5-atom Sb cluster on α-cristobalite SiO2(101) with 4.9 F per 100 Å², energetically best mounded or standing shape | r²SCAN+rVV10 | shortest Sb-Sb distance within the cluster 2.80 Å | shortest distance to a surface F atom 3.38 Å | net Bader charge on the cluster 0.10 e | net Hirshfeld spin moment on the cluster 1.0 μB | adhesion energy against the free cluster frozen in this shape (positive if bound) 0.53 eV
reduced-density amorphous InGaZnO4 (ρ = 5.53 g cm⁻³), Zn atom (bonded to 4 O; 3.23 Å from the defect) at an O vacancy holding one H (charge -1; as H on metal; the missing O was bonded to 2 In and 1 Zn; nearest metals Zn at 1.7 Å, In at 1.7 Å, In at 2.3 Å, Zn at 3.2 Å and In at 3.3 Å) | HSE06 on r²SCAN geometries (remark: such values missed their lab check; a learned potential made the glass; metals trap two of the electrons, and in HSE06 such forms are almost never as stable as charge +1) | quadrupole coupling C_Q of ⁶⁷Zn -15.1 MHz